Relaxed structures from a DFT study of these cases:
- an O vacancy with added H near the interface of HfO2 on Si(001)
- an O vacancy near the interface of HfO2 on Si(001)

They can include metastable forms and reference structures, such as a clean host or a free molecule. Learned potentials proposed many of the starting structures, and made any amorphous part.

A periodic cell (H5Hf39O89Si104, charge -1), relaxed in r2SCAN:
237
Lattice="10.8885 0 0 0 10.8885 0 -0.3885 -0.5417 31.6355" pbc="T T T"
O 1.317 9.326 0.155
O 1.181 4.132 0.278
Si 7.64 8.379 0.376
Si 0.158 10.467 0.392
Si 5.368 10.717 0.416
Si 2.4 3.061 0.535
Si 10.86 5.178 0.644
Si 7.443 3.166 0.73
Si 5.83 4.964 0.712
Si 2.391 8.205 0.678
Si 1.232 1.298 1.671
Si 9.325 9.465 1.69
Si 6.537 1.327 1.843
Si 9.298 4.012 1.921
Si 3.973 4.092 1.917
Si 6.693 6.785 1.886
Si 3.929 9.493 1.859
Si 1.138 6.732 1.961
Si 8.009 -0.037 3.108
Si 10.718 2.584 3.138
Si 2.547 -0.004 3.166
Si 5.273 8.109 3.217
Si 10.623 8.134 3.195
Si 5.211 2.643 3.277
Si 2.58 5.423 3.264
Si 8.042 5.455 3.29
Si 9.349 1.283 4.538
Si 1.183 3.996 4.523
Si 1.151 9.503 4.514
Si 6.657 9.495 4.521
Si 3.868 1.296 4.62
Si 6.619 4.045 4.571
Si 3.904 6.786 4.615
Si 9.376 6.785 4.648
Si 5.28 -0.066 5.914
Si 10.69 -0.061 5.92
Si 2.514 2.671 5.945
Si 7.992 2.664 5.902
Si 5.255 5.392 5.949
Si 10.746 5.375 5.923
Si 2.507 8.143 5.916
Si 7.976 8.144 5.94
Si 1.152 1.307 7.283
Si 6.628 1.303 7.286
Si 3.885 4.027 7.311
Si 9.355 4.025 7.263
Si 1.19 6.747 7.304
Si 6.62 6.769 7.285
Si 3.898 9.474 7.269
Si 9.339 9.479 7.312
Si 2.535 -0.051 8.613
Si 10.695 2.671 8.643
Si 7.995 5.396 8.609
Si 5.238 8.102 8.64
Si 7.973 -0.057 8.675
Si 5.257 2.654 8.657
Si 2.537 5.388 8.687
Si 10.694 8.099 8.661
Si 3.869 1.284 10.011
Si 9.347 1.322 10.012
Si 1.155 4.012 10.037
Si 6.639 4.049 9.974
Si 3.917 6.743 10.038
Si 9.332 6.723 10.02
Si 1.198 9.474 9.982
Si 6.582 9.455 10.019
Si 10.741 -0.04 11.333
Si 7.992 2.712 11.345
Si 5.207 -0.082 11.384
Si 2.519 2.639 11.392
Si 5.281 5.356 11.38
Si 10.687 5.375 11.408
Si 7.92 8.049 11.363
Si 2.543 8.12 11.361
Si 6.557 1.385 12.627
Si 9.335 9.458 12.579
Si 3.913 3.988 12.726
Si 1.218 6.737 12.711
Si 1.173 1.285 12.795
Si 9.324 4.026 12.803
Si 6.596 6.686 12.815
Si 3.866 9.434 12.803
Si 7.966 0 13.807
Si 10.667 8.11 13.95
Si 5.221 2.622 14.137
Si 2.599 5.365 14.078
Si 2.531 -0.071 14.193
Si -0.152 2.697 14.159
Si 7.94 5.322 14.233
Si 5.19 8.017 14.172
Si 6.661 9.548 15.157
Si 9.224 1.285 15.29
Si 9.443 6.727 15.402
Si 1.103 9.382 15.417
Si 1.312 4.018 15.504
Si 3.888 1.287 15.594
Si 6.507 3.955 15.621
Si 3.875 6.622 15.655
Si 8.117 8.318 16.446
Si 1.957 7.575 16.643
Si 10.336 10.589 16.553
Si 5.524 -0.03 16.728
Si 0.333 5.813 16.674
Si 7.66 2.257 16.769
Si 2.622 2.715 17.03
Si 4.985 5.02 17.162
O 9.187 9.466 17.193
O 6.626 1.068 17.323
O 7 7.598 17.351
O 3.871 3.841 17.66
H 8.368 2.813 17.949
O 10.598 0.413 18.011
O 5.011 9.862 17.951
H 2.129 7.99 18.056
O -0.007 5.413 18.205
O 5.662 5.647 18.525
H 2.567 2.724 18.983
Hf 5.984 8.022 19.016
Hf 1.158 1.511 19.302
Hf 9.272 10.258 19.3
O 7.736 9.001 19.393
O 1.73 10.392 19.492
O 3.924 7.906 19.578
Hf 3.706 10.027 19.692
O -0.209 2.864 19.755
O 8.607 6.159 19.849
O 8.112 0.916 19.855
O 4.337 1.093 19.876
Hf 10.153 4.875 19.954
O 6.003 3.015 20.054
Hf 3.949 3.212 20.253
O 10.139 8.765 20.316
Hf 6.851 4.957 20.422
O 8.548 3.77 20.594
O 2.515 4.645 20.551
O 5.521 9.763 20.612
O 10.541 0.412 20.737
Hf 6.273 0.951 20.737
O 6.532 7.126 20.703
O 2.122 2.004 21.12
O 4.862 5.09 21.095
Hf 3.365 6.652 21.148
Hf 8.387 7.871 21.141
Hf 9.278 2.017 21.334
Hf 0.886 9.661 21.454
O 0.355 5.311 21.553
O 1.552 7.698 21.577
O 2.971 10.116 21.621
O 7.661 9.923 21.879
O 7.373 1.957 22.154
O 4.093 2.908 22.304
Hf 1.677 3.846 22.299
O 4.46 7.719 22.328
O 9.175 6.418 22.418
O 6.96 4.974 22.48
O 5.275 0.519 22.621
O -0.206 2.859 22.558
Hf 3.212 0.928 22.735
Hf 5.722 9.172 22.738
O 10.246 8.8 22.879
O 3.082 5.477 22.964
Hf 0.2 6.822 22.988
Hf 5.069 4.557 23.228
O 7.428 7.997 23.23
O 1.111 -0.191 23.255
O 9.257 0.789 23.39
O 2.061 2.304 23.716
Hf 8.653 9.781 23.702
Hf 7.869 6.054 23.999
Hf 0.23 1.517 24.086
Hf 6.819 1.525 24.052
O 0.891 5.083 24.065
O 6.109 3.305 24.403
O 1.678 7.76 24.359
O 6.686 10.394 24.433
O 3.327 -0.226 24.484
O 5.759 6.032 24.51
O 9.967 6.7 24.838
O 4.989 8.625 24.754
Hf 2.652 6.015 24.954
O 3.711 4.261 25.113
O 8.579 4.469 25.209
Hf 1.687 9.616 25.249
O 0.262 2.896 25.547
O 5.132 1.394 25.553
O 8.022 1.537 25.75
O 8.882 9.649 25.702
O 0.744 0.433 25.797
Hf 10.54 4.843 25.763
O 7.675 7.083 25.837
Hf 4.819 10.321 25.869
Hf 5.696 7.294 26.087
Hf 4.378 3.005 26.438
O 3.687 6.859 26.502
O 1.436 5.679 26.555
Hf 9.432 7.806 26.561
O 0.371 8.746 26.735
Hf 7.797 3.318 26.798
O 3.084 9.522 26.773
O 5.938 4.21 26.904
O 6.258 9.24 27.048
Hf 8.026 -0.104 27.293
Hf 0.48 1.856 27.358
O 2.507 2.722 27.359
O 9.769 3.403 27.353
O 9.913 6.024 27.508
O 4.514 0.373 27.92
O 9.834 0.52 27.868
O 7.101 1.731 27.994
Hf 2.345 6.688 28.119
O 6.136 6.763 28.108
O 8.912 8.922 28.214
O 1.451 0.247 28.552
O 7.837 4.356 28.728
O 3.682 5.315 28.696
Hf -0.049 9.745 28.679
O 4.74 2.979 28.778
Hf 3.146 9.96 28.778
Hf 5.875 4.918 28.874
Hf 10.079 4.647 29.008
O 1.671 8.49 28.998
O 0.527 3.004 29.094
O 6.961 -0.409 29.192
Hf 2.502 3.65 29.168
O 1.204 5.393 29.191
O 4.419 8.494 29.245
Hf 6.399 8.511 29.165
Hf 5.658 1.195 29.27
O 7.5 7.364 30.485
O 10.219 10.244 30.514
O 4.453 0.001 30.648
O 2.771 2.435 30.737
O 5.377 4.869 30.797
H 7.269 2.286 30.886
O 9.764 5.114 30.915
H 2.653 6.983 31.158
O 6.101 9.027 31.58

A periodic cell (H5Hf39O89Si104, net moment 1 μB), relaxed in r2SCAN:
237
Lattice="10.8885 0 0 0 10.8885 0 -0.3885 -0.5417 31.6355" pbc="T T T"
O 1.309 9.327 0.15
O 1.188 4.131 0.256
Si 7.625 8.362 0.379
Si 0.155 10.471 0.406
Si 5.341 10.69 0.42
Si 2.405 3.059 0.535
Si 10.869 5.172 0.649
Si 7.431 3.16 0.732
Si 5.819 4.959 0.722
Si 2.375 8.202 0.687
Si 1.233 1.3 1.68
Si 9.313 9.463 1.687
Si 6.52 1.315 1.835
Si 9.297 4.007 1.916
Si 3.965 4.09 1.927
Si 6.685 6.777 1.897
Si 3.913 9.481 1.878
Si 1.131 6.727 1.974
Si 7.997 -0.041 3.11
Si 10.716 2.584 3.145
Si 2.54 -0.004 3.181
Si 5.269 8.104 3.231
Si 10.613 8.132 3.201
Si 5.204 2.636 3.282
Si 2.575 5.421 3.278
Si 8.042 5.449 3.294
Si 9.342 1.282 4.542
Si 1.178 3.994 4.537
Si 1.143 9.501 4.524
Si 6.653 9.494 4.533
Si 3.863 1.295 4.635
Si 6.617 4.04 4.577
Si 3.9 6.783 4.631
Si 9.37 6.783 4.659
Si 5.277 -0.066 5.927
Si 10.683 -0.06 5.93
Si 7.992 2.664 5.912
Si 10.745 5.377 5.935
Si 2.504 8.145 5.927
Si 2.51 2.671 5.962
Si 5.256 5.391 5.96
Si 7.973 8.144 5.952
Si 1.145 1.306 7.3
Si 6.628 1.305 7.298
Si 3.885 4.029 7.324
Si 9.354 4.027 7.276
Si 1.189 6.749 7.317
Si 6.62 6.77 7.301
Si 3.896 9.475 7.283
Si 9.336 9.48 7.326
Si 2.533 -0.051 8.626
Si 8 5.402 8.622
Si 7.972 -0.052 8.686
Si 5.26 2.658 8.667
Si 10.692 2.675 8.659
Si 2.54 5.394 8.698
Si 5.238 8.108 8.654
Si 10.695 8.102 8.671
Si 3.868 1.291 10.017
Si 9.341 1.326 10.029
Si 1.157 4.02 10.047
Si 6.641 4.057 9.984
Si 9.338 6.729 10.036
Si 1.197 9.475 9.998
Si 6.583 9.464 10.034
Si 3.918 6.748 10.052
Si 10.737 -0.037 11.339
Si 5.204 -0.068 11.388
Si 2.525 2.648 11.394
Si 7.989 2.723 11.355
Si 5.29 5.368 11.386
Si 10.7 5.384 11.416
Si 2.543 8.12 11.372
Si 7.927 8.06 11.368
Si 6.552 1.397 12.637
Si 9.338 9.466 12.591
Si 3.924 3.994 12.728
Si 1.228 6.737 12.735
Si 1.176 1.294 12.791
Si 9.331 4.038 12.804
Si 6.608 6.697 12.818
Si 3.868 9.445 12.802
Si 7.968 0.015 13.788
Si 10.67 8.116 13.938
Si -0.156 2.69 14.15
Si 5.244 2.66 14.134
Si 2.64 5.386 14.071
Si 2.514 -0.068 14.178
Si 7.961 5.34 14.223
Si 5.202 8.039 14.155
Si 6.666 9.569 15.14
Si 9.207 1.295 15.287
Si 9.454 6.746 15.396
Si 1.094 9.388 15.411
Si 1.263 4.098 15.474
Si 3.95 1.239 15.56
Si 6.546 3.981 15.628
Si 3.9 6.66 15.65
Si 8.106 8.32 16.406
Si 10.316 10.585 16.513
Si 1.974 7.6 16.634
Si 5.565 -0.042 16.736
Si 0.329 5.875 16.685
Si 7.667 2.265 16.774
Si 2.875 2.948 16.767
Si 5.076 5.126 17.136
O 9.169 9.476 17.192
O 7.003 7.601 17.335
O 6.637 1.072 17.353
O 3.946 3.913 17.661
O 10.602 0.419 17.986
H 2.156 2.275 17.978
H 8.378 2.817 17.956
H 2.166 8.036 18.038
O 5.023 9.852 17.956
O -0.012 5.431 18.209
O 5.68 5.717 18.551
Hf 5.969 7.989 18.99
Hf 9.206 10.227 19.252
O 7.697 9.001 19.389
Hf 0.918 1.366 19.484
O 1.695 10.317 19.516
O 3.916 7.916 19.58
O 10.592 2.881 19.713
Hf 3.705 10.031 19.67
O 4.348 1.123 19.831
O 8.586 6.18 19.843
O 8.11 0.913 19.888
Hf 10.131 4.899 19.944
O 6.033 3.044 20.054
Hf 4.022 3.24 20.262
O 10.109 8.799 20.303
O 2.534 4.622 20.459
Hf 6.861 4.989 20.454
O 5.489 9.778 20.623
Hf 6.258 0.916 20.749
O 8.536 3.81 20.666
O 6.518 7.151 20.731
O 10.527 0.432 20.757
O 2.139 2.068 20.924
O 4.856 5.09 21.095
Hf 3.363 6.654 21.133
Hf 8.373 7.885 21.165
Hf 9.199 2.046 21.378
O 0.372 5.321 21.519
Hf 0.885 9.592 21.471
O 1.545 7.678 21.575
O 2.966 10.116 21.605
O 7.639 9.919 21.877
O 7.318 1.957 22.18
O 4.081 2.899 22.257
Hf 1.681 3.863 22.251
O 4.434 7.709 22.337
O 9.161 6.398 22.408
O -0.202 2.855 22.513
O 6.937 4.968 22.507
O 5.253 0.5 22.629
Hf 3.213 0.872 22.757
Hf 5.714 9.152 22.756
O 3.053 5.46 22.931
O 10.226 8.784 22.859
Hf 0.179 6.799 22.999
O 1.11 -0.189 23.222
Hf 5.047 4.566 23.247
O 7.435 7.996 23.239
O 9.251 0.798 23.373
O 2.044 2.3 23.616
Hf 8.641 9.787 23.714
O 0.878 5.073 24.047
Hf 7.868 6.044 24.021
Hf 0.225 1.52 24.067
Hf 6.795 1.518 24.099
O 1.662 7.762 24.339
O 6.02 3.282 24.417
O 6.693 10.386 24.418
O 3.325 -0.22 24.486
O 5.756 6.03 24.516
O 9.957 6.689 24.835
O 4.989 8.626 24.76
Hf 2.638 6.022 24.954
O 3.691 4.27 25.097
O 8.573 4.451 25.214
Hf 1.674 9.599 25.28
O 0.287 2.895 25.524
O 5.141 1.364 25.592
O 8.877 9.643 25.702
O 0.741 0.433 25.767
O 8.018 1.538 25.755
Hf 10.544 4.835 25.769
O 7.678 7.079 25.841
Hf 4.8 10.302 25.91
Hf 5.702 7.29 26.106
Hf 4.409 3.024 26.423
O 1.437 5.697 26.549
O 3.687 6.865 26.485
Hf 9.436 7.799 26.577
O 0.369 8.746 26.718
Hf 7.826 3.309 26.848
O 3.066 9.527 26.783
O 5.971 4.212 26.902
O 6.247 9.223 27.053
Hf 8.034 -0.12 27.319
O 2.535 2.716 27.342
O 9.807 3.409 27.345
Hf 0.505 1.852 27.351
O 9.917 6.019 27.51
O 4.52 0.337 27.949
O 9.843 0.526 27.858
O 7.114 1.71 28.013
Hf 2.387 6.702 28.137
O 6.149 6.751 28.112
O 8.927 8.929 28.215
O 1.456 0.249 28.539
O 7.859 4.334 28.74
O 3.714 5.298 28.667
Hf -0.05 9.752 28.704
O 4.763 2.962 28.763
Hf 3.14 9.962 28.83
Hf 5.892 4.907 28.893
Hf 10.125 4.649 29.022
O 1.65 8.495 28.998
O 0.558 2.998 29.082
O 6.952 -0.436 29.199
Hf 2.533 3.638 29.163
O 1.238 5.393 29.18
O 4.355 8.412 29.193
Hf 6.35 8.49 29.196
Hf 5.666 1.181 29.292
O 7.476 7.345 30.48
O 10.224 10.265 30.521
O 4.414 -0.064 30.622
O 2.789 2.428 30.735
O 5.367 4.859 30.798
H 7.236 2.282 30.878
O 9.789 5.124 30.91
H 2.641 6.987 31.163
O 6.064 8.994 31.551

A periodic cell (H5Hf39O89Si104, net moment 1 μB), relaxed in r2SCAN:
237
Lattice="10.8885 0 0 0 10.8885 0 -0.3885 -0.5417 31.6355" pbc="T T T"
O 1.318 9.332 0.151
O 1.187 4.134 0.265
Si 7.634 8.374 0.373
Si 0.159 10.473 0.394
Si 5.355 10.704 0.414
Si 2.406 3.065 0.53
Si 10.867 5.179 0.642
Si 7.44 3.168 0.727
Si 5.826 4.965 0.713
Si 2.386 8.207 0.679
Si 1.235 1.304 1.67
Si 9.321 9.469 1.684
Si 6.53 1.325 1.833
Si 9.299 4.015 1.914
Si 3.971 4.096 1.919
Si 6.691 6.785 1.887
Si 3.923 9.491 1.867
Si 1.136 6.734 1.963
Si 8.005 -0.033 3.103
Si 10.72 2.59 3.136
Si 2.546 0.002 3.169
Si 5.274 8.112 3.22
Si 10.62 8.139 3.193
Si 5.21 2.645 3.275
Si 2.58 5.428 3.267
Si 8.044 5.457 3.288
Si 9.347 1.289 4.534
Si 1.183 4.001 4.525
Si 1.149 9.508 4.514
Si 6.658 9.501 4.522
Si 3.868 1.301 4.623
Si 6.62 4.048 4.568
Si 3.904 6.791 4.618
Si 9.375 6.79 4.649
Si 5.282 -0.059 5.916
Si 10.689 -0.054 5.919
Si 2.515 2.679 5.949
Si 7.995 2.671 5.902
Si 5.258 5.398 5.949
Si 10.748 5.383 5.925
Si 2.508 8.152 5.917
Si 7.977 8.151 5.941
Si 1.151 1.315 7.286
Si 6.63 1.312 7.288
Si 3.889 4.037 7.314
Si 9.356 4.033 7.265
Si 1.192 6.756 7.306
Si 6.622 6.777 7.287
Si 3.899 9.482 7.272
Si 9.341 9.487 7.313
Si 2.537 -0.041 8.616
Si 10.696 2.682 8.647
Si 7.998 5.406 8.613
Si 5.24 8.113 8.644
Si 7.977 -0.046 8.677
Si 5.262 2.665 8.66
Si 2.542 5.4 8.69
Si 10.698 8.11 8.662
Si 3.87 1.299 10.01
Si 9.347 1.333 10.018
Si 1.161 4.023 10.038
Si 6.643 4.061 9.98
Si 9.337 6.734 10.022
Si 3.921 6.755 10.044
Si 1.2 9.485 9.986
Si 6.585 9.469 10.021
Si 10.745 -0.027 11.338
Si 5.209 -0.062 11.383
Si 2.525 2.654 11.397
Si 7.995 2.726 11.355
Si 5.285 5.368 11.389
Si 10.698 5.388 11.408
Si 2.547 8.134 11.368
Si 7.925 8.062 11.362
Si 6.551 1.405 12.637
Si 9.338 9.473 12.579
Si 3.914 4.002 12.741
Si 1.224 6.748 12.719
Si 1.179 1.302 12.8
Si 9.34 4.039 12.806
Si 6.604 6.701 12.815
Si 3.869 9.459 12.802
Si 7.969 0.019 13.802
Si 10.671 8.124 13.948
Si 2.614 5.385 14.101
Si 2.526 -0.054 14.204
Si -0.145 2.704 14.174
Si 5.226 2.652 14.164
Si 7.959 5.338 14.226
Si 5.198 8.045 14.16
Si 6.668 9.567 15.149
Si 9.22 1.298 15.293
Si 9.452 6.742 15.402
Si 1.104 9.392 15.421
Si 1.289 4.06 15.534
Si 3.911 1.27 15.623
Si 6.543 3.983 15.632
Si 3.894 6.671 15.656
Si 8.11 8.322 16.431
Si 10.322 10.587 16.54
Si 5.553 -0.037 16.749
Si 0.33 5.858 16.706
Si 1.97 7.602 16.659
Si 7.672 2.268 16.788
Si 2.776 2.866 16.965
Si 5.062 5.118 17.146
O 9.176 9.47 17.192
O 6.641 1.073 17.342
O 6.992 7.606 17.332
O 3.944 3.933 17.66
O 10.579 0.416 18.003
H 8.382 2.817 17.97
O 5.028 9.85 17.958
H 2.139 8.027 18.067
O -0.006 5.446 18.232
O 5.694 5.714 18.54
H 2.551 2.532 18.613
Hf 5.982 7.991 19.015
Hf 9.236 10.24 19.284
Hf 1.033 1.43 19.386
O 7.723 8.987 19.388
O 1.721 10.352 19.479
O 3.923 7.899 19.573
O 10.64 2.878 19.723
Hf 3.709 10.014 19.687
O 8.589 6.161 19.841
O 8.111 0.912 19.877
O 4.351 1.089 19.859
O 6.011 3.023 20.049
Hf 10.138 4.887 19.968
Hf 3.973 3.205 20.228
O 10.128 8.782 20.307
Hf 6.855 4.965 20.446
O 2.513 4.601 20.485
O 8.542 3.781 20.641
O 5.51 9.756 20.62
O 10.558 0.435 20.72
O 6.529 7.135 20.734
Hf 6.265 0.925 20.752
O 2.118 2.003 21.037
O 4.848 5.081 21.076
Hf 3.358 6.643 21.138
Hf 8.386 7.873 21.159
Hf 9.242 2.022 21.362
O 0.376 5.312 21.539
Hf 0.883 9.621 21.46
O 1.546 7.685 21.568
O 2.964 10.104 21.606
O 7.659 9.911 21.87
O 7.347 1.949 22.174
O 4.069 2.9 22.259
Hf 1.686 3.839 22.274
O 4.44 7.706 22.326
O 9.169 6.391 22.405
O -0.198 2.853 22.533
O 6.94 4.957 22.493
O 5.259 0.501 22.623
Hf 3.207 0.893 22.738
Hf 5.722 9.147 22.745
O 3.06 5.463 22.936
O 10.234 8.782 22.86
Hf 0.191 6.804 22.993
O 1.111 -0.196 23.232
Hf 5.046 4.555 23.228
O 7.438 7.989 23.233
O 9.268 0.783 23.364
O 2.058 2.294 23.673
Hf 8.649 9.781 23.707
Hf 7.868 6.039 24.009
Hf 0.231 1.513 24.077
Hf 6.8 1.515 24.081
O 0.886 5.071 24.056
O 1.668 7.757 24.342
O 6.029 3.279 24.406
O 6.696 10.381 24.412
O 3.325 -0.231 24.48
O 5.757 6.023 24.505
O 9.96 6.688 24.831
O 4.993 8.618 24.751
Hf 2.642 6.016 24.951
O 3.695 4.265 25.093
O 8.573 4.449 25.208
Hf 1.68 9.602 25.263
O 0.274 2.89 25.534
O 5.143 1.362 25.579
O 8.022 1.535 25.744
O 8.882 9.641 25.699
O 0.743 0.427 25.778
Hf 10.542 4.833 25.764
O 7.677 7.072 25.834
Hf 4.803 10.299 25.89
Hf 5.701 7.282 26.092
Hf 4.402 3.014 26.412
O 1.436 5.688 26.549
O 3.687 6.858 26.488
Hf 9.434 7.797 26.567
O 0.371 8.739 26.724
Hf 7.819 3.308 26.831
O 3.072 9.517 26.778
O 5.961 4.208 26.895
O 6.252 9.224 27.045
Hf 8.032 -0.118 27.304
O 2.529 2.715 27.34
O 9.795 3.404 27.349
Hf 0.499 1.85 27.353
O 9.915 6.017 27.506
O 4.517 0.344 27.935
O 9.841 0.52 27.858
O 7.11 1.714 27.999
Hf 2.368 6.693 28.124
O 6.146 6.751 28.105
O 8.92 8.922 28.21
O 1.455 0.245 28.542
O 7.85 4.338 28.734
O 3.703 5.305 28.674
Hf -0.049 9.745 28.688
O 4.756 2.967 28.763
Hf 3.144 9.956 28.808
Hf 5.885 4.908 28.879
Hf 10.112 4.646 29.014
O 1.66 8.489 28.998
O 0.551 2.998 29.084
O 6.956 -0.428 29.19
Hf 2.527 3.64 29.155
O 1.226 5.39 29.181
O 4.387 8.445 29.217
Hf 6.374 8.495 29.175
Hf 5.662 1.183 29.275
O 7.489 7.355 30.48
O 10.222 10.255 30.513
O 4.43 -0.036 30.63
O 2.787 2.435 30.733
O 5.372 4.865 30.793
H 7.259 2.288 30.879
O 9.779 5.122 30.909
H 2.65 6.988 31.159
O 6.083 9.013 31.564

A periodic cell (H5Hf39O89Si104, charge +1), relaxed in r2SCAN:
237
Lattice="10.8885 0 0 0 10.8885 0 -0.3885 -0.5417 31.6355" pbc="T T T"
O 1.286 9.322 0.147
O 1.172 4.127 0.253
Si 7.618 8.362 0.38
Si 0.14 10.475 0.401
Si 5.333 10.688 0.411
Si 2.392 3.062 0.527
Si 10.855 5.175 0.637
Si 7.413 3.161 0.725
Si 5.803 4.961 0.717
Si 2.357 8.201 0.678
Si 1.219 1.302 1.671
Si 9.298 9.467 1.683
Si 6.502 1.317 1.826
Si 9.279 4.012 1.903
Si 3.947 4.095 1.921
Si 6.667 6.78 1.891
Si 3.896 9.484 1.864
Si 1.113 6.728 1.965
Si 7.977 -0.039 3.1
Si 10.695 2.587 3.13
Si 2.522 -0.003 3.168
Si 5.247 8.107 3.218
Si 10.594 8.133 3.191
Si 5.183 2.638 3.271
Si 2.554 5.423 3.269
Si 8.021 5.449 3.284
Si 9.319 1.287 4.527
Si 1.153 3.996 4.523
Si 1.121 9.504 4.51
Si 6.628 9.497 4.52
Si 3.84 1.297 4.622
Si 6.593 4.042 4.563
Si 3.877 6.787 4.617
Si 9.347 6.786 4.646
Si 5.252 -0.063 5.914
Si 10.658 -0.058 5.913
Si 2.482 2.672 5.947
Si 7.966 2.666 5.897
Si 5.229 5.393 5.944
Si 10.718 5.378 5.921
Si 2.478 8.147 5.913
Si 7.946 8.146 5.938
Si 1.116 1.308 7.285
Si 6.599 1.31 7.283
Si 3.854 4.035 7.307
Si 9.325 4.03 7.259
Si 1.16 6.753 7.3
Si 6.59 6.773 7.284
Si 3.867 9.479 7.267
Si 9.309 9.485 7.308
Si 2.502 -0.05 8.613
Si 5.226 2.663 8.649
Si 10.659 2.676 8.643
Si 7.966 5.402 8.607
Si 5.206 8.11 8.638
Si 7.943 -0.049 8.671
Si 2.506 5.397 8.686
Si 10.664 8.106 8.654
Si 3.834 1.298 9.999
Si 9.307 1.331 10.017
Si 1.12 4.021 10.032
Si 6.604 4.059 9.968
Si 9.302 6.734 10.014
Si 3.884 6.756 10.038
Si 1.164 9.475 9.985
Si 6.55 9.468 10.015
Si 10.708 -0.033 11.331
Si 7.944 2.723 11.348
Si 5.171 -0.061 11.374
Si 2.486 2.649 11.384
Si 5.253 5.372 11.374
Si 10.653 5.384 11.404
Si 2.508 8.124 11.373
Si 7.891 8.062 11.355
Si 6.51 1.398 12.641
Si 9.302 9.469 12.576
Si 3.881 4.002 12.715
Si 1.185 6.73 12.726
Si 1.138 1.301 12.788
Si 9.275 4.045 12.795
Si 6.564 6.706 12.806
Si 3.83 9.468 12.792
Si 7.933 0.015 13.802
Si 10.632 8.114 13.944
Si 10.681 2.703 14.138
Si 2.583 5.354 14.096
Si 5.17 8.066 14.141
Si 2.493 -0.044 14.199
Si 5.173 2.656 14.151
Si 7.906 5.35 14.234
Si 6.633 9.574 15.158
Si 9.175 1.308 15.287
Si 9.409 6.745 15.409
Si 1.07 9.392 15.402
Si 1.234 4.022 15.502
Si 3.869 1.302 15.629
Si 6.488 3.965 15.637
Si 3.844 6.705 15.617
Si 8.084 8.335 16.442
Si 10.304 10.603 16.516
Si 0.294 5.835 16.684
Si 1.92 7.601 16.651
Si 5.516 -0.019 16.751
Si 7.64 2.274 16.803
Si 2.517 2.692 17.041
Si 5.07 5.24 17.11
O 9.162 9.49 17.187
O 6.611 1.08 17.353
O 6.981 7.619 17.366
O 3.718 4.075 17.742
O 10.614 0.432 17.973
H 8.354 2.837 17.975
O 5.01 9.865 17.967
H 2.105 8 18.067
O 0.013 5.418 18.222
H 3.142 4.59 18.36
O 5.625 5.758 18.549
Hf 5.983 8.015 19.056
Hf 9.273 10.24 19.266
Hf 1.029 1.435 19.394
O 7.743 9.011 19.408
O 1.73 10.355 19.485
O 3.917 7.908 19.588
O 10.638 2.879 19.734
Hf 3.714 10.028 19.686
O 8.611 6.169 19.832
O 8.158 0.914 19.87
O 4.441 1.08 19.904
O 6.093 3.062 20.016
Hf 10.158 4.892 19.97
O 10.156 8.777 20.29
Hf 4.122 3.173 20.364
O 2.627 4.589 20.363
Hf 6.903 4.966 20.497
O 5.516 9.699 20.625
O 10.573 0.429 20.718
O 8.584 3.801 20.701
O 6.559 7.132 20.749
Hf 6.343 0.792 20.789
O 2.188 2.053 20.934
O 4.907 5.066 21.15
Hf 3.384 6.644 21.154
Hf 8.424 7.877 21.156
Hf 9.256 2.02 21.378
O 0.461 5.323 21.495
Hf 0.902 9.618 21.461
O 1.581 7.689 21.575
O 2.982 10.102 21.605
O 7.638 9.959 21.879
O 7.35 1.92 22.181
Hf 1.709 3.836 22.235
O 4.154 2.854 22.324
O 9.215 6.379 22.384
O 4.46 7.683 22.354
O -0.161 2.859 22.516
O 6.995 4.944 22.534
O 5.28 0.435 22.651
Hf 3.236 0.838 22.785
O 10.248 8.784 22.839
Hf 5.743 9.12 22.793
O 3.068 5.423 22.919
Hf 0.225 6.802 22.992
O 1.144 -0.184 23.218
O 7.492 8.001 23.221
O 9.31 0.788 23.35
Hf 5.095 4.563 23.288
O 2.078 2.298 23.616
Hf 8.675 9.793 23.718
O 0.898 5.067 24.04
Hf 7.921 6.049 24.022
Hf 0.261 1.518 24.075
Hf 6.806 1.508 24.101
O 1.689 7.752 24.339
O 6.738 10.373 24.447
O 3.342 -0.247 24.5
O 6.09 3.289 24.456
O 5.801 6.04 24.514
O 9.985 6.694 24.824
O 5.021 8.621 24.767
Hf 2.657 6.007 24.955
O 3.735 4.269 25.101
O 8.605 4.458 25.21
Hf 1.692 9.583 25.299
O 0.322 2.893 25.53
O 5.141 1.36 25.57
O 8.051 1.532 25.736
O 8.932 9.645 25.695
O 0.765 0.425 25.769
Hf -0.317 4.829 25.766
O 7.707 7.089 25.835
Hf 4.821 10.297 25.924
Hf 5.73 7.282 26.119
Hf 4.429 3.015 26.439
O 1.462 5.691 26.546
O 3.71 6.86 26.477
Hf 9.465 7.794 26.579
O 0.403 8.729 26.733
Hf 7.838 3.309 26.825
O 3.089 9.515 26.793
O 5.984 4.22 26.909
O 6.27 9.216 27.057
Hf 8.059 -0.124 27.307
O 2.555 2.717 27.345
O 9.818 3.4 27.336
Hf 0.523 1.848 27.356
O 9.938 6.012 27.501
O 4.537 0.337 27.943
O 9.861 0.522 27.857
O 7.118 1.703 27.981
Hf 2.41 6.706 28.137
O 6.177 6.75 28.115
O 8.948 8.926 28.209
O 1.471 0.247 28.542
O 7.877 4.325 28.731
O 3.733 5.3 28.661
Hf -0.033 9.751 28.713
O 4.783 2.96 28.765
Hf 3.157 9.963 28.84
Hf 5.916 4.906 28.895
Hf 10.136 4.643 29.013
O 1.67 8.499 29.013
O 0.572 3.001 29.077
O 6.975 -0.435 29.196
Hf 2.548 3.645 29.162
O 1.254 5.396 29.174
O 4.371 8.406 29.185
Hf 6.365 8.492 29.196
Hf 5.69 1.179 29.285
O 7.48 7.342 30.485
O 10.217 10.276 30.517
O 4.416 -0.066 30.609
O 2.788 2.434 30.736
O 5.362 4.861 30.795
H 7.221 2.284 30.871
O 9.785 5.129 30.896
H 2.624 6.982 31.157
O 6.06 8.996 31.548
